We ran r²SCAN+U on PbMnO3 (P4mm) and found that its mean atomic volume is 12.1 Å³ per atom.